When ordered Ge₁.₅Si₁.₅C [Pmm2] is calculated with r²SCAN, the E_f is 0.4 eV/atom.
We ran r²SCAN on LaCoNiAs2 [I-4m2] (-2% uniaxial strain along [001]) (remark: doubtful: it relaxed to a cell whose proportions differ from the given one's by over 8%; without LO-TO splitting) and found that its top zone-centre optical mode is 249 1/cm.
We ran OFR2 on LiSO₃F [C2/m] ((001) plane strained biaxially by -0.75%) and found that its calculated energy gap is 6.2 eV.
When ordered Mg₀.₂₅Zn₀.₇₅GeAs₂ [P1] is calculated with r²SCAN, the lowest optical phonon frequency at Γ (imaginary shown as negative) is 56.03 1/cm.
We ran HSE on CsNa₂CuS₂ [I4/mmm] and found that its calculated energy gap is 3.2 eV.
When BaNa2SnS2Se2 [C2] is calculated with PET-OMAD-S (machine-learned potential), the volume per atom is 28 Å³ per atom.
We ran r2SCAN+SOC on HgTl₂PbCl₄ [C2/m] (ε_biax = -3% in the (100) plane, all other strains zero) and found that its calculated energy gap is 1.6 eV.
We ran r²SCAN on SnGe5Si2 [Pmm2] and found that its E_f is 0.0 eV/atom.
In the lab, C2HgN2 (F1_1 type, I-42d) at ambient pressure shows a = 9.71, c = 8.94 Å. In the lab, C2HgN2 (tetragonal, I-42d) at ambient pressure shows a density of 3.996 g/cm³ (298 K). When C₂HgN₂ [I-42d] (pressure: 1.5 GPa) is calculated with r2SCAN+D3(BJ), the cell parameter a is 9.301 Å, the cell parameter along the c axis is 8.402 Å, the theoretical density is 4.617 g/cm³, the average distance from each atom to its closest neighbor is 1.328 Å, the minimum distance from Hg to its nearest neighbors is 2.025 Å and the longest center-to-vertex distance in the Hg coordination polyhedron is 2.025 Å.
We ran HSE on ordered K₀.₅Rb₀.₅NaS [P4mm] and found that its calculated direct gap Eg,dir is 3.443 eV.
When VCu [Cmmm] is calculated with AM05, the volume per atom is 12 Å³ per atom.
When vulcanite CuTe [Pmmn] ((001) plane strained biaxially by +4.5%) is calculated with optB88-vdW, the mean density of states in a window of roughly ±0.2 eV centred on EF is 0.572 states/eV per atom, the average band velocity magnitude at EF is 4.919 10⁵ m/s and the average in-plane normal stress (+ tensile, − compressive) is 1.572 GPa.